Calculations on an O vacancy near the interface of monoclinic HfO2(001) on amorphous SiO2 (2.2 Å into the amorphous SiO2 from interface 1, total charge 0, reaction: among the atoms of Si-Si + a free H atom, a step that breaks Si-Si and Si-O and forms Si-H) with r2SCAN meta-GGA (remark: one path at one site in one model; a more direct path may be much lower; not checked against measurements) yield an energy of the transition state relative to the neutral site alone and a free H atom of -0.04 eV. Calculations on a normal Si-O bond near the amorphous SiO$_{2}$/amorphous InGaZnO$_{4}$ interface (model 2) (2.1 Å into the amorphous SiO2 from interface 1, total charge 0, reaction: Si-O + a free H atom → Si• + H-O) with RPBE (remark: one path at one site in one model; an end point may not be fully relaxed; a higher saddle may be missing; more than one step, with one saddle converged; not checked against measurements) yield an energy of the transition state relative to the neutral site alone and a free H atom of 1.00 eV. With HISS, we obtain for vacant O site near the junction of Si$_{4}$O$_{5}$N$_{2}$ with the (001) surface of Si (4.7 Å into the amorphous Si4O5N2 from interface 1, total charge 0, reaction: among the atoms of Si-Si + a free H atom, a step that forms Si-H) (remark: one path at one site in one model; a more direct path may be much lower; a doubtful saddle; no saddle lies above both ends; not checked against measurements) an energy of the transition state relative to the neutral site alone and a free H atom of 0.06 eV.